Relaxed structures from a DFT study of the reaction Al(CH3)3I* → Al(CH3)3* + I* on Al-terminated Al3Ta(110) precovered with 8.6 C per nm²

They can include metastable forms and reference structures, such as a clean host or a free molecule. Learned potentials proposed many of the starting structures, and made any amorphous part.

A slab (Al66C12Ta18), relaxed in rev-vdW-DF2 with the first 48 atoms held:
96
Lattice="10.8783 0 0 -2.7196 12.8247 0 0 0 27.5" pbc="T T F"
Al 1.36 2.138 6
Al 4.079 2.138 6
Al 6.799 2.138 6
Al 9.518 2.138 6
Al -1.36 6.412 6
Al 1.36 6.412 6
Al 4.079 6.412 6
Al 6.799 6.412 6
Al -1.36 10.687 6
Al 1.36 10.687 6
Al 4.079 10.687 6
Al 6.799 10.687 6
Al 0 0 7.36
Ta 2.72 0 7.36
Al 5.439 0 7.36
Ta 8.159 0 7.36
Ta 0 4.275 7.36
Al 2.72 4.275 7.36
Ta 5.439 4.275 7.36
Al 8.159 4.275 7.36
Al 0 8.55 7.36
Ta 2.72 8.55 7.36
Al 5.439 8.55 7.36
Ta 8.159 8.55 7.36
Al 1.36 2.138 8.72
Al 4.079 2.138 8.72
Al 6.799 2.138 8.72
Al 9.518 2.138 8.72
Al -1.36 6.412 8.72
Al 1.36 6.412 8.72
Al 4.079 6.412 8.72
Al 6.799 6.412 8.72
Al -1.36 10.687 8.72
Al 1.36 10.687 8.72
Al 4.079 10.687 8.72
Al 6.799 10.687 8.72
Ta 0 0 10.079
Al 2.72 0 10.079
Ta 5.439 0 10.079
Al 8.159 0 10.079
Al 0 4.275 10.079
Ta 2.72 4.275 10.079
Al 5.439 4.275 10.079
Ta 8.159 4.275 10.079
Ta 0 8.55 10.079
Al 2.72 8.55 10.079
Ta 5.439 8.55 10.079
Al 8.159 8.55 10.079
Al 1.278 2.137 11.25
Al 6.718 2.137 11.248
Al 4.032 2.098 11.259
Al 9.471 2.098 11.259
Al 1.44 6.374 11.386
Al 6.88 6.371 11.387
Al -1.322 10.73 11.397
Al 4.117 10.73 11.397
Al -1.297 6.383 11.608
Al 4.142 6.383 11.608
Al 1.394 10.777 11.553
Al 6.832 10.777 11.555
Ta 2.504 0.271 12.702
Ta 7.942 0.271 12.701
Ta 2.691 8.543 12.776
Ta 8.13 8.544 12.777
Al 2.719 3.656 12.908
Al 8.157 3.653 12.908
Ta 0.085 4.027 12.939
Ta 5.523 4.023 12.938
Al 5.275 0.355 12.964
Al 10.714 0.353 12.964
Al -0.054 8.965 13.078
Al 5.383 8.964 13.078
C 1.263 2.044 13.335
C 6.699 2.044 13.335
C -1.211 7.106 13.685
C 4.227 7.104 13.686
C 1.756 10.143 13.721
C 7.197 10.142 13.723
C 7.011 5.012 13.947
C 1.571 5.011 13.952
Al 0.747 6.741 13.971
Al 6.186 6.74 13.972
Al -1.732 10.909 14.105
Al 3.706 10.909 14.102
C 3.94 0.542 14.533
C 9.38 0.545 14.533
C 4.033 3.578 14.518
C 9.472 3.579 14.516
Al 3.402 5.51 14.558
Al 8.841 5.511 14.553
Al 0.726 11.456 14.81
Al 6.165 11.458 14.808
Al 2.605 2.031 15.028
Al 8.043 2.032 15.031
Al -0.085 2.072 15.035
Al 5.355 2.07 15.038
